Computed values

Compound; Symmetry; Case; Method; Remark; Energy relative to the rock-salt phase [meV/atom]
h-magnesia; -; -; DFT-PBE; doubtful: it includes the strain energy of another functional's geometry; 35.44
barium sulphide (BaS); P63/mmc; starting prototype: NiAs; DFT-PBEsol; -; 103.5
germanium(II) sulfide (GeS); P63mc; -; rev-vdW-DF2; -; 159.8
germanium monotelluride (GeTe); F-43m; -; rev-vdW-DF2; -; 292.5